Calculated properties

Compound & Case & Method & Remark & Peak total electron-impact ionisation cross-section [Å²] & Peak position of the electron-impact ionization cross section [eV] \\
\hline
gaseous TaCl3(OEt) & name: trichloro(ethoxo)tantalum & binary-encounter-Bethe (BEB) theory on G0W0 levels//ωB97X-D3(BJ) & not checked against measurements & 22.4 & 72 \\